Compound, Space group, Theory, Result
La3ScZn4, P4/mmm, r2SCAN, interband part of Im ε(ω) at a photon energy of 3 eV 8.4; interband part of Im ε(ω) at a photon energy of 5 eV 6.6
trigonal MnCm6Si2S14, #143, r2SCAN, sulfur 3p occupation number per atom 4.6; occupied S 3p band center relative to the valence band maximum -2.86 eV
tetragonal La2Ni4GaP3 (lanthanum nickel gallium phosphide), #115, r2SCAN, lanthanum electric field gradient (Vzz) -5.72 ×10²¹ V/m²; ηQ(La) 0.60; magnitude of the La quadrupole coupling constant 28.5 MHz; highest ν_NQR(La) 5.88 MHz; gallium electric field gradient (Vzz) -9.91 ×10²¹ V/m²; ηQ(Ga) 0.00
hexagonal Nb-Fe-Sn compound Nb6FeSn2, #189, r2SCAN, magnitude of ms(Fe) with SOC 1.01 μ_B
stannite-type Cu2ZnGeTe4, -, HSE06, calculated E_gap 0.39 eV
Sr3Pt3Ge, C2/m, r2SCAN, DOS at the Fermi level 0.38 per eV per atom
triclinic NiTe4O12, #1, r2SCAN+U, oxygen 2p occupation number per atom 4.9; occupied O 2p band center relative to the valence band maximum -3.83 eV
orthorhombic Ca-La-Bi compound CaLa2Bi3, #71, r2SCAN+rVV10, mean Bader basin volume V_Bader of Ca 16.0 Å^3; mean Bader basin volume V_Bader of La 25.1 Å^3; mean Bader basin volume V_Bader of Bi 49.4 Å^3